{"formula": "Mo3 supported on H-capped Si(111), with a single H atom per top-layer Si atom", "case": "lowest form found, including any reaction with the surface", "xc": "DFT-PBEsol", "remark": "the same calculation in r2SCAN+rVV10 missed its lab check; it reacts with the surface, and a lower structure may well be missing", "average adatom–adatom binding energy per atom of the cluster, isolated-adatom reference (positive = attractive) [eV]": 0.45, "excess energy per atom relative to the bulk metal [eV]": 2.28, "Eb = (E_slab + n E_atom − E_cluster/slab)/n [eV]": 4.84}
{"formula": "a 2-atom Nb cluster on bare TiN(100)", "case": "lowest form found, unreacted with the surface", "xc": "r2SCAN+rVV10", "remark": "this method missed its lab check", "average adatom–adatom binding energy per atom of the cluster, isolated-adatom reference (positive = attractive) [eV]": 1.27, "energy cost of splitting off one atom as an isolated adatom [eV]": 2.54, "excess energy per atom relative to the bulk metal [eV]": 2.25, "Eb = (E_slab + n E_atom − E_cluster/slab)/n [eV]": 4.51}
{"formula": "Rh_n (n = 5) on O-precovered Ru(0001) (¼ ML O in hcp hollows, 2×2 periodicity)", "case": "lowest form found, unreacted with the surface", "xc": "RPBE", "remark": "the same calculation in r2SCAN+rVV10 missed its lab check; rests on an intact structure that is metastable against reacting with the surface; a cluster reacted with the surface in this method", "average adatom–adatom binding energy per atom of the cluster, isolated-adatom reference (positive = attractive) [eV]": 0.52, "excess energy per atom relative to the bulk metal [eV]": 0.98, "Eb = (E_slab + n E_atom − E_cluster/slab)/n [eV]": 4.00, "reaction energy for dissociation into adsorbed fragments of 3 and 2 atoms [eV]": 0.76}
{"formula": "supported Zn_3 cluster on bare α-Al2O3(0001)", "case": "lowest form found, unreacted with the surface", "xc": "rev-vdW-DF2", "remark": "the same calculation in r2SCAN+rVV10 missed its lab check; the flat form isn't level", "average adatom–adatom binding energy per atom of the cluster, isolated-adatom reference (positive = attractive) [eV]": 0.11, "excess energy per atom relative to the bulk metal [eV]": 0.69, "Eb = (E_slab + n E_atom − E_cluster/slab)/n [eV]": 0.42}
{"formula": "2 Mo atoms clustered on an α-cristobalite SiO2(101) surface having 4.9 single surface hydroxyls (one OH per Si) per nm²", "case": "lowest form found, unreacted with the surface", "xc": "HSE06+D3(BJ)//r2SCAN+rVV10", "remark": "the same calculation in r2SCAN+rVV10 missed its lab check; rests on an intact structure that is metastable against reacting with the surface; the program warned about an electronic state", "average adatom–adatom binding energy per atom of the cluster, isolated-adatom reference (positive = attractive) [eV]": 1.28, "energy cost of splitting off one atom as an isolated adatom [eV]": 2.57}
{"formula": "a 2-atom Ag cluster on Mo(110)", "case": "lowest form found, unreacted with the surface", "xc": "DFT-PBEsol", "remark": "the same calculation in r2SCAN+rVV10 missed its lab check", "average adatom–adatom binding energy per atom of the cluster, isolated-adatom reference (positive = attractive) [eV]": 0.07, "energy cost of splitting off one atom as an isolated adatom [eV]": 0.13, "excess energy per atom relative to the bulk metal [eV]": -0.02, "Eb = (E_slab + n E_atom − E_cluster/slab)/n [eV]": 3.11}